First-principles data

1. ZnPb2Br5Cl [Cm, monoclinic]: SCAN+rVV10 mean electron effective mass 0.55 electron masses
2. TiNbMoP3 [R3]: TM computed band gap 0.00 eV
3. calcite-type gallium borate: PBEsol shear modulus (Hill average) 107.3 GPa, Young's modulus (Hill average) 273.7 GPa, elastic constant C11 427.8 GPa, elastic constant C12 160.5 GPa, elastic constant C13 108.9 GPa, elastic constant C33 272.7 GPa
4. CsRbCdBe2O4 [Cm]: MACE-MPA-0+D3(BJ) (machine-learned potential) lowest optical phonon at the zone centre (negative if imaginary) 52.43 cm⁻¹
5. MgZn2AsClI2 [Pm]: HSE06 (remark: doubtful: it includes the strain energy of another functional's geometry) energy of mixing from Zn3AsClI2 and Mg3AsClI2 in the Pm structure -39.01 meV/atom
6. In5GaP5As [Pmm2, orthorhombic]: PBEsol computed band gap 0.44 eV
7. NiCo2Pd [P4mm, tetragonal]: PET-OMat-S (machine-learned potential) volume 12.0 Å³ per atom
8. W2O2I3Br5 [P1, triclinic]: HISS+SOC (remark: doubtful: it includes the strain energy of another functional's geometry) energy of mixing from WOBr4 and WOI4 in the I4 structure 4.074 meV/atom